Simulation summary

Be(NH2)2 (I-42d) was studied in r²SCAN, where its theoretical density equals 1.37 g/cm^3 and its cohesion energy equals 3.85 eV/atom.
Experimentally, As2O3 (P21/c) has a density of 4020 kg/m³ (monoclinic (claudetite II)) and a cohesive energy of 4.1007 eV per atom (claudetite, 0 K). Within r²SCAN, claudetite II (diarsenic trioxide) is found to have a theoretical density of 4.03 g/cm^3, an energy relative to competing phases of -118 meV per atom and a cohesion energy of 4.12 eV/atom.
ScAlCO (#186) was studied in r2SCAN+rVV10, where its theoretical density equals 3.60 g/cm^3, its energy relative to competing phases equals -37 meV per atom and its cohesion energy equals 6.59 eV/atom.
Within r²SCAN, LiBC (P63/mmc) is found to have a theoretical density of 2.17 g/cm^3, an energy relative to competing phases of -87 meV per atom and a cohesion energy of 5.58 eV/atom.
Within r2SCAN+rVV10, LaWN3 (Pna21) is found to have a theoretical density of 9.44 g/cm^3, an energy relative to competing phases of 6 meV per atom and a cohesion energy of 6.69 eV/atom.
RbPt (#194) was studied in GGA-PBE, where its theoretical density equals 6.62 g/cm^3, its energy relative to competing phases equals 24 meV per atom, its cohesion energy equals 3.15 eV/atom and its total density of states (TDOS) at E_F equals 0.51 per eV per atom.
When CaGeO3 (Pnma) is measured, the density is 5.17 g/cm³ (perovskite). Within r²SCAN, CaGeO3 perovskite (Pnma) is found to have a theoretical density of 5.15 g/cm^3, an energy relative to competing phases of 65 meV per atom and a cohesion energy of 5.37 eV/atom.
Ba3Cu2Au2 (#44) was studied in GGA-PBE, where its theoretical density equals 7.12 g/cm^3, its energy relative to competing phases equals 38 meV per atom, its cohesion energy equals 3.10 eV/atom and its total density of states (TDOS) at E_F equals 0.68 per eV per atom.
Within GGA-PBEsol, LaMgAlS4 (#40) is found to have a theoretical density of 3.42 g/cm^3.
CsPt2P2 (I4/mmm) was studied in r²SCAN, where its theoretical density equals 7.91 g/cm^3, its energy relative to competing phases equals 129 meV per atom, its cohesion energy equals 4.34 eV/atom and its total density of states (TDOS) at E_F equals 0.40 per eV per atom.
tetragonal lanthanum vanadate (#141) was studied in r²SCAN, where its theoretical density equals 4.62 g/cm^3 and its cohesion energy equals 6.61 eV/atom.
Experimentally, Pt2Si (I4/mmm) has a density of 16.268 g/cm³ (X-ray). Within r2SCAN+rVV10, tetragonal diplatinum silicide is found to have a theoretical density of 15.13 g/cm^3, a cohesion energy of 6.44 eV/atom and a total density of states (TDOS) at E_F of 0.23 per eV per atom.
Within r2SCAN+U, KVTeO6 (P3) is found to have a theoretical density of 3.88 g/cm^3 and an energy relative to competing phases of 33 meV per atom.
In the lab, MgSe (phase not stated) shows a cohesive energy of 662 kJ/mol (heats of formation). In the lab, MgSe (rock salt, Fm-3m) shows a density of 4.21 g/cm³. B4 magnesium selenide was studied in r²SCAN, where its theoretical density equals 3.26 g/cm^3, its energy relative to competing phases equals -728 meV per atom and its cohesion energy equals 3.59 eV/atom.
ErNiSb (#129) was studied in r²SCAN, where its theoretical density equals 9.46 g/cm^3 and its total density of states (TDOS) at E_F equals 0.26 per eV per atom.
Within GGA-PBE, CsBa3Si4 (#11) is found to have a theoretical density of 4.07 g/cm^3, an energy relative to competing phases of 88 meV per atom, a cohesion energy of 3.36 eV/atom and a total density of states (TDOS) at E_F of 0.45 per eV per atom.
Within r2SCAN+rVV10, ordered Mg0.5Zn0.5Te (#122) is found to have a theoretical density of 4.64 g/cm^3, an energy relative to competing phases of 15 meV per atom and a cohesion energy of 2.88 eV/atom.
Within LDA, Pd2InAl (P21) is found to have a theoretical density of 9.50 g/cm^3 and a total density of states (TDOS) at E_F of 0.29 per eV per atom.
Within r²SCAN, TiWB4 (#71) is found to have a theoretical density of 8.90 g/cm^3, a cohesion energy of 6.87 eV/atom and a total density of states (TDOS) at E_F of 0.302 per eV per atom.
Within r2SCAN+rVV10, Cs2PdI2Cl4 (I4/mmm) is found to have a theoretical density of 4.43 g/cm^3, an energy relative to competing phases of -28 meV per atom and a cohesion energy of 2.94 eV/atom.
Measurements on LiGaO2 (orthorhombic, class 2mm, Pna21) find a density of 4.19 g/cm³. lithium gallium oxide (#227) was studied in r²SCAN, where its theoretical density equals 5.14 g/cm^3, its energy relative to competing phases equals 36 meV per atom and its cohesion energy equals 4.68 eV/atom.
When SnNbS2 (P63/mmc) is measured, the density is 5.51 g/cm³ (X-ray density, X-ray powder diffraction). SnNbS2 (#156) was studied in r²SCAN, where its theoretical density equals 5.39 g/cm^3, its energy relative to competing phases equals 35 meV per atom, its cohesion energy equals 4.85 eV/atom and its total density of states (TDOS) at E_F equals 0.41 per eV per atom.
HoPtIn (#189) was studied in r²SCAN, where its theoretical density equals 12.30 g/cm^3, its energy relative to competing phases equals -67 meV per atom and its total density of states (TDOS) at E_F equals 0.69 per eV per atom.
Within r2SCAN+rVV10, K2BaO2 (#115) is found to have a theoretical density of 3.60 g/cm^3, an energy relative to competing phases of 163 meV per atom and a cohesion energy of 3.65 eV/atom.
Within r²SCAN, TiMoRu2As2 (#11) is found to have a theoretical density of 9.25 g/cm^3, an energy relative to competing phases of 38 meV per atom, a cohesion energy of 5.25 eV/atom and a total density of states (TDOS) at E_F of 0.39 per eV per atom.
Sr3Pd2As2 (#71) was studied in r²SCAN, where its theoretical density equals 5.39 g/cm^3, its energy relative to competing phases equals 213 meV per atom, its cohesion energy equals 3.63 eV/atom and its total density of states (TDOS) at E_F equals 0.34 per eV per atom.
Within r2SCAN+rVV10, CsRu2P2 (I4/mmm) is found to have a theoretical density of 5.87 g/cm^3, a cohesion energy of 4.98 eV/atom and a total density of states (TDOS) at E_F of 0.47 per eV per atom.
CsYPo2 (#166) was studied in r2SCAN+rVV10, where its theoretical density equals 6.41 g/cm^3, its energy relative to competing phases equals -78 meV per atom and its cohesion energy equals 3.90 eV/atom.
In experiments on Nb0.5Re0.5 (alloy, σ, P42/mnm), the density is 14.4 g/cm³. NbRe (Pm-3m) was studied in GGA-PBE, where its theoretical density equals 14.13 g/cm^3, its energy relative to competing phases equals -140 meV per atom, its cohesion energy equals 7.70 eV/atom and its total density of states (TDOS) at E_F equals 0.26 per eV per atom.
Within r2SCAN+rVV10, AcMgI5 (P2/m) is found to have a theoretical density of 4.96 g/cm^3, an energy relative to competing phases of 90 meV per atom and a cohesion energy of 3.33 eV/atom.
Within r²SCAN, Tm6Cu16Al7 (#225) is found to have a theoretical density of 8.25 g/cm^3, an energy relative to competing phases of -15 meV per atom and a total density of states (TDOS) at E_F of 0.45 per eV per atom.
Ti3Ge3Sb2S (#67) was studied in r²SCAN, where its theoretical density equals 6.57 g/cm^3, its energy relative to competing phases equals 100 meV per atom, its cohesion energy equals 4.31 eV/atom and its total density of states (TDOS) at E_F equals 0.36 per eV per atom.